Simulation summary

adsorbed AlHI2 on Al-terminated Ni2Al3(10-11) | detailed balance with unit sticking on optB88-vdW//rev-vdW-DF2 (remark: the same calculation in rev-vdW-DF2 missed its lab check on binding energies) | log10 of the desorption rate constant in s⁻¹ (200 °C): -11.7 | log10 of the desorption rate constant in s⁻¹ (300 °C): -6.7 | log10 of the desorption rate constant in s⁻¹ (400 °C): -3.3
adsorbed Al(CH3)2Cl on Al-terminated NiAl(100) | detailed balance with unit sticking on RPBE//rev-vdW-DF2 (remark: the same calculation in rev-vdW-DF2 missed its lab check on binding energies) | log10 of the desorption rate constant in s⁻¹ (200 °C): 7.0 | log10 of the desorption rate constant in s⁻¹ (300 °C): 8.8 | log10 of the desorption rate constant in s⁻¹ (400 °C): 10.1